DFT results

Formula; Space group; System; Functional; Remark; Result; experiment
ordered Ge₀.₅Si₀.₅O₂; P6₃; -3% biaxial strain in the (0001) plane; HSE06@PBE; -; computed minimum direct band gap 6.271 eV; -
InGaSiO4; C2/m; -; DFT-r2SCAN; -; DOS near EF (about ±0.4 eV) 0.147 states/eV per atom; -
Ge₂Sc₂Se₅; P3̄m1; -; DFT (LDA); -; average electron effective mass 0.22 mₑ; -
thortveitite-type In₂Si₂O₇; -; -; DFT-r2SCAN; -; average electron effective mass 0.38 mₑ; -
CsAlO2; Fd-3m; -; HSE06@PBE; -; computed minimum direct band gap 5.969 eV; -
AgSbCl₄; C2/m; +3% biaxial strain in the (100) plane, other dimensions held; vdW-DF-cx; -; average electron effective mass 0.84 mₑ; -
MoW₂O₉; Cmmm; -3% biaxial strain in the (010) plane; PET-OMat-S (machine-learned potential); -; volume per atom 14.7 Å³/atom; -
chalcopyrite InCuS₂; -; -; DFT-r2SCAN; -; "mass per unit volume 4.748 g/cc; average nearest-neighbor distance 2.356 Å; unit-cell parameter a 5.520 Å; length of lattice vector c 11.13 Å; S-site bond length averaged over the 4 nearest neighbours 2.400 Å"; density 4.8 g/cm³ (roquesite, calculated from X-ray cell), a = 5.523, c = 11.12 Å
ordered Sc₀.₅In₀.₅N; R3̄m; +4.5% uniaxial strain along [1-100]; DFT-PBE; -; computed band gap Eg 1.67 eV; -
Ni₂PtIrSi₄; Pm; -1% uniaxial strain along [001]; DFT-r2SCAN; -; "longest center-to-vertex distance in the Ir coordination polyhedron 2.825 Å; average lateral strain 0.303 %"; -
wurtzite CdTe; -; -; PW91; -; average electron effective mass 0.05 mₑ; CdTe (zincblende, F-43m): electron mass 0.1 m_e (300 K)
ordered Sr₀.₂₅Ca₀.₇₅F₂; Pm3̄m; +2% uniaxial strain along [111]; LDA (VWN); -; computed band gap Eg 6.78 eV; -
Pb2STe; R-3m; +0.5% biaxial strain in the (11-20) plane; DFT-PBEsol; -; volume per atom 29.4 Å³/atom; -
Ga₄Cu₄NiIr; P4mm; -2.25% uniaxial strain along [001], other dimensions held; DFT-PBE; -; DOS near EF (about ±0.2 eV) 0.431 states/eV per atom; -
AlGa₂YN₄; Pm; -; DFT-PBEsol; -; ΔHf -0.98 eV per atom; -
vacancy-ordered double perovskite PtCs₂Cl₆; Fm3̄m; -; DFT-PBE; -; K0 17 GPa; -
PtK₂C₂; P3̄m1; -2% biaxial strain in the (0001) plane; PBE0; doubtful: it includes the strain energy of another functional's geometry; total energy per atom referenced to zero strain 3.460 meV atom⁻¹; -
SnPbP₂; R3m; -; r2SCAN+D3(BJ); -; volume per atom 30.9 Å³/atom; -
Zr₄CN₃; Cmmm; +0.75% biaxial strain in the (001) plane; DFT-PBEsol; -; computed band gap Eg 0.00 eV; -
GaP; R3̄m; +3.6% biaxial strain in the (0001) plane; DFT-r2SCAN; -; "total energy per atom referenced to zero strain 28.46 meV atom⁻¹; average in-plane stress (tensile positive) 5.931 GPa"; -
CuPt-ordered Al₀.₅Ga₀.₅As; -; -; PBE0@PBE; -; computed band gap Eg 1.98 eV; -
In₇P₆As; R3m; +1.6% biaxial strain in the (0001) plane; DFT-PBEsol; -; "unit-cell parameter a 4.245 Å; length of lattice vector c 70.96 Å; mass per unit volume 4.788 g/cc; average nearest-neighbor distance 2.557 Å; min. P–1NN distance 2.548 Å; longest center-to-vertex distance in the P coordination polyhedron 2.579 Å"; -
LiPC2O6; R32; -; DFT (LDA); -; average electron effective mass 2.09 mₑ; -
MoW₃S₄Se₄; P3m1; -3% biaxial strain in the (0001) plane, other dimensions held; GFN1-xTB (tight binding); -; average electron effective mass 0.79 mₑ; -